DFT results

compound	symmetry	method	optimally tuned short-range exact-exchange fraction [%]	position variance ⟨r²⟩ − ⟨r⟩² of the tuning Wannier function [Å²]
KBr2F	P4/mmm	an optimally tuned hybrid (PBE-based)	43.7	1.55
CaZnC2O6	R-3, #148	an optimally tuned hybrid (PBE-based)	33.5	0.95